Pd$_9$Ti$_2$Y in P4/mmm, no. 123, Pt atom occupying a Pd lattice site (PtPd) (site 4 of 4), substituted fraction x = 1/18 by vdW-DF2 (remark: doubtful: it includes the strain energy of another functional's geometry) => ΔE$_{sub}$ -0.3 eV
Sc3HfPd4 in R-3m, W substituting for Hf, 1 in 4 by r2SCAN+SOC (remark: doubtful) => ΔE$_{sub}$ 3.0 eV
SrMgAg5 in I-4m2, (100) surface, 10.8 Å film by HISS => calculated band gap 0.0 eV
CaRhP in I41md by PET-MAD-S 1.6 (machine-learned potential) => isotropic shear modulus μ (Hill approximation) 36.64 GPa, modulus of elasticity (Hill average) 99.12 GPa, stiffness matrix element C11 155.5 GPa, stiffness matrix element C12 62.13 GPa, stiffness matrix element C13 102.1 GPa, stiffness matrix element C33 195.6 GPa
α-cristobalite silica in P4$_1$2$_1$2, no. 92, (1 0 1) slab, t$_{film}$ = 8.2 Å by r2SCAN+D4 => surface energy per unit area 1.3 J m-2; vs measured: SiO2 (amorphous): mean surface energy = 0.26 J/m² (296 K, total surface energy (enthalpy), heat of solution)
ScTa4Fe5 in P4/mmm, (110) surface, 8.6 Å film by HSE (remark: doubtful: it includes the strain energy of another functional's geometry) => surface energy per unit area 2.4 J m-2
AuPdCa in C2/m, no. 12, neutral Au antisite on the Ca site (AuCa), simulation box of 36 atoms by HSE => N(E) within ~0.4 eV of E$_F$ 0.279 states/eV per atom
Ga2TeS, Sn substituting for Ga (next to 1 Ga and 3 Te) in a sheet, 1 in 18 by GGA-PBEsol (remark: doubtful) => total spin magnetic moment of the cell 0.481 μB, largest single-site spin moment (m$_{max}$) 0.046 μB
TaTl$_2$KSe$_4$ in I-42m, no. 121, Cd atom occupying a Tl lattice site (CdTl), 12.5% Cd doping by GGA-PBEsol (remark: doubtful) => total spin magnetic moment of the cell 0.998 μB, largest single-site spin moment (m$_{max}$) 0.177 μB
ilmenite zinc metastannate, (11-20) slab, t$_{film}$ = 8.0 Å by MACE-MPA-0 (machine-learned potential) => surface energy per unit area 1.0 J m-2
NiPtCo$_4$Fe$_4$ in P4mm, no. 99, Mn atom occupying a Fe lattice site (MnFe) (site 1 of 4), substituted fraction x = 1/16 by GGA-PBEsol => N(E) within ~0.4 eV of E$_F$ 0.817 states/eV per atom, spin polarisation near the Fermi level -45.61 %, total spin magnetic moment of the cell 75.55 μB, largest single-site spin moment (m$_{max}$) 2.972 μB
ordered In$_{0.25}$Ga$_{0.25}$Al$_{0.5}$N in C2/m, no. 12, (0 1 0) slab, t$_{film}$ = 6.0 Å by LDA => work function 5.0 eV